When Cu2NiMg8 (C2/m) is calculated with DFT (r2SCAN), the 3d orbital population per Ni atom (occupied states) is 9.2, the occupied Ni 3d band center relative to the Fermi level is -1.48 eV, the 3d orbital population per Cu atom (occupied states) is 9.9 and the occupied Cu 3d band center relative to the Fermi level is -3.22 eV.
When Sc5IrGa4 (P4/mmm) is calculated with DFT (r2SCAN), the 3d orbital population per Sc atom (occupied states) is 1.9, the occupied Sc 3d band center relative to the Fermi level is -2.26 eV, the 5d orbital population per Ir atom (occupied states) is 8.1, the occupied Ir 5d band center relative to the Fermi level is -3.16 eV, the 4s orbital population per Ga atom (occupied states) is 1.2 and the occupied Ga 4s band center relative to the Fermi level is -6.80 eV.
We ran DFT (r2SCAN) on BiAlPd2 (P4/mmm) and found that its 6p orbital population per Bi atom (occupied states) is 3.1 and its occupied Bi 6p band center relative to the Fermi level is -3.68 eV.
When In3Pu (Pm-3m) is calculated with DFT (r2SCAN), the 5p orbital population per In atom (occupied states) is 1.7 and the occupied In 5p band center relative to the Fermi level is -2.68 eV.
We ran r²SCAN+rVV10 on Ag2BaSe2 (I41/amd) and found that its 4d orbital population per Ag atom (occupied states) is 9.8, its occupied Ag 4d band center relative to the valence band maximum is -3.16 eV, its 5p orbital population per Ba atom (occupied states) is 6.0, its occupied Ba 5p band center relative to the valence band maximum is -12.23 eV, its 4p orbital population per Se atom (occupied states) is 5.1 and its occupied Se 4p band center relative to the valence band maximum is -1.76 eV.
When C22H13ClN2 (P-1) is calculated with r²SCAN+rVV10, the 2p orbital population per C atom (occupied states) is 2.8, the occupied C 2p band center relative to the valence band maximum is -4.80 eV, the 1s orbital population per H atom (occupied states) is 0.7, the occupied H 1s band center relative to the valence band maximum is -5.81 eV, the 2p orbital population per N atom (occupied states) is 3.5 and the occupied N 2p band center relative to the valence band maximum is -3.76 eV.
We ran DFT (r2SCAN) on Fe3CaSi2 (P63/mmc) and found that its 3d orbital population per Fe atom (occupied states) is 6.9, its occupied Fe 3d band center relative to the Fermi level is -2.47 eV, its 3p orbital population per Si atom (occupied states) is 3.4 and its occupied Si 3p band center relative to the Fermi level is -3.30 eV.
We ran DFT (r2SCAN) on GaAu5Cu2 (I4/mmm) and found that its 3d orbital population per Cu atom (occupied states) is 9.8, its occupied Cu 3d band center relative to the Fermi level is -2.49 eV, its 5d orbital population per Au atom (occupied states) is 9.7, its occupied Au 5d band center relative to the Fermi level is -4.78 eV, its 4s orbital population per Ga atom (occupied states) is 1.5 and its occupied Ga 4s band center relative to the Fermi level is -6.60 eV.
We ran r²SCAN+U on TaMnO3F (P-1) and found that its 3d orbital population per Mn atom (occupied states) is 5.1, its occupied Mn 3d band center relative to the valence band maximum is -2.38 eV, its 5d orbital population per Ta atom (occupied states) is 2.4, its occupied Ta 5d band center relative to the valence band maximum is -4.83 eV, its 2p orbital population per O atom (occupied states) is 5.0 and its occupied O 2p band center relative to the valence band maximum is -3.59 eV.
When CoZr6Si2 (P-62m) is calculated with DFT (r2SCAN), the 4d orbital population per Zr atom (occupied states) is 3.1, the occupied Zr 4d band center relative to the Fermi level is -1.62 eV, the 3d orbital population per Co atom (occupied states) is 7.9, the occupied Co 3d band center relative to the Fermi level is -1.99 eV, the 3p orbital population per Si atom (occupied states) is 3.0 and the occupied Si 3p band center relative to the Fermi level is -2.57 eV.
We ran DFT (r2SCAN) on In2Mg3Sr2 (C2/m) and found that its 5s orbital population per In atom (occupied states) is 1.7, its occupied In 5s band center relative to the Fermi level is -5.43 eV, its 5p orbital population per In atom (occupied states) is 3.5 and its occupied In 5p band center relative to the Fermi level is -1.67 eV.
When C16H16CdO10S (C2) is calculated with r²SCAN+rVV10, the 2p orbital population per O atom (occupied states) is 4.7, the occupied O 2p band center relative to the valence band maximum is -4.11 eV, the 3p orbital population per S atom (occupied states) is 1.7 and the occupied S 3p band center relative to the valence band maximum is -6.93 eV.
When C16H22O2 (P-1) is calculated with r²SCAN+rVV10, the 2p orbital population per C atom (occupied states) is 2.9, the occupied C 2p band center relative to the valence band maximum is -4.32 eV, the 1s orbital population per H atom (occupied states) is 0.7, the occupied H 1s band center relative to the valence band maximum is -5.09 eV, the 2p orbital population per O atom (occupied states) is 4.8 and the occupied O 2p band center relative to the valence band maximum is -3.96 eV.
When Nb3Bi2Se6 (P63/mcm) is calculated with r²SCAN+rVV10, the 4p orbital population per Se atom (occupied states) is 4.4 and the occupied Se 4p band center relative to the Fermi level is -3.36 eV.
When Bi2GaTaO7 (Imma) is calculated with DFT (r2SCAN), the 6s orbital population per Bi atom (occupied states) is 1.8, the occupied Bi 6s band center relative to the valence band maximum is -8.45 eV, the 6p orbital population per Bi atom (occupied states) is 1.2, the occupied Bi 6p band center relative to the valence band maximum is -4.18 eV, the 4s orbital population per Ga atom (occupied states) is 0.5 and the occupied Ga 4s band center relative to the valence band maximum is -5.67 eV.
When C10H8Br2CdN2 (C2/c) is calculated with r²SCAN+rVV10, the 2p orbital population per C atom (occupied states) is 2.8, the occupied C 2p band center relative to the valence band maximum is -4.88 eV, the 4p orbital population per Br atom (occupied states) is 5.7 and the occupied Br 4p band center relative to the valence band maximum is -0.84 eV.
When In5Ba5Si (P-6m2) is calculated with DFT (r2SCAN), the 5p orbital population per Ba atom (occupied states) is 6.0, the occupied Ba 5p band center relative to the Fermi level is -14.22 eV, the 5s orbital population per In atom (occupied states) is 1.3, the occupied In 5s band center relative to the Fermi level is -5.24 eV, the 5p orbital population per In atom (occupied states) is 2.6 and the occupied In 5p band center relative to the Fermi level is -2.17 eV.
When Ba4Cr2TaS9 (P321) is calculated with DFT (r2SCAN), the 5p orbital population per Ba atom (occupied states) is 6.0, the occupied Ba 5p band center relative to the valence band maximum is -13.78 eV, the 3d orbital population per Cr atom (occupied states) is 4.8, the occupied Cr 3d band center relative to the valence band maximum is -3.16 eV, the 5d orbital population per Ta atom (occupied states) is 3.7 and the 3p orbital population per S atom (occupied states) is 5.0.
We ran DFT (r2SCAN) on AuYbSb (P63mc) and found that its 5d orbital population per Yb atom (occupied states) is 1.9, its 4f orbital population per Yb atom (occupied states) is 13.8, its occupied Yb 4f band center relative to the Fermi level is -0.52 eV, its 5d orbital population per Au atom (occupied states) is 9.6, its occupied Au 5d band center relative to the Fermi level is -5.72 eV and its 5s orbital population per Sb atom (occupied states) is 1.4.
When In6Pd (P4/mmm) is calculated with DFT (r2SCAN), the 4d orbital population per Pd atom (occupied states) is 9.3, the occupied Pd 4d band center relative to the Fermi level is -3.47 eV, the 5s orbital population per In atom (occupied states) is 1.2, the occupied In 5s band center relative to the Fermi level is -4.88 eV, the 5p orbital population per In atom (occupied states) is 1.8 and the occupied In 5p band center relative to the Fermi level is -3.54 eV.
We ran DFT (r2SCAN) on Sc3P2S (Immm) and found that its 3d orbital population per Sc atom (occupied states) is 1.8, its occupied Sc 3d band center relative to the Fermi level is -3.49 eV, its 3p orbital population per P atom (occupied states) is 4.1, its occupied P 3p band center relative to the Fermi level is -3.37 eV, its 3p orbital population per S atom (occupied states) is 4.8 and its occupied S 3p band center relative to the Fermi level is -5.09 eV.
We ran DFT (r2SCAN) on Tb4Si2O7S3 (I41/amd) and found that its 5d orbital population per Tb atom (occupied states) is 1.4, its occupied Tb 5d band center relative to the valence band maximum is -3.95 eV, its 3p orbital population per Si atom (occupied states) is 0.9, its occupied Si 3p band center relative to the valence band maximum is -6.29 eV, its 2p orbital population per O atom (occupied states) is 5.0 and its occupied O 2p band center relative to the valence band maximum is -4.66 eV.
When Pt3NiCo4 (Immm) is calculated with DFT (r2SCAN), the 3d orbital population per Co atom (occupied states) is 7.7, the occupied Co 3d band center relative to the Fermi level is -2.83 eV, the 3d orbital population per Ni atom (occupied states) is 8.8, the occupied Ni 3d band center relative to the Fermi level is -2.04 eV, the 5d orbital population per Pt atom (occupied states) is 9.0 and the occupied Pt 5d band center relative to the Fermi level is -3.85 eV.
When pyromorphite (Pb5P3O12Cl) is calculated with DFT (r2SCAN), the 6s orbital population per Pb atom (occupied states) is 1.9, the occupied Pb 6s band center relative to the valence band maximum is -5.16 eV, the 6p orbital population per Pb atom (occupied states) is 0.8, the occupied Pb 6p band center relative to the valence band maximum is -3.58 eV, the 3p orbital population per P atom (occupied states) is 1.0 and the occupied P 3p band center relative to the valence band maximum is -5.12 eV.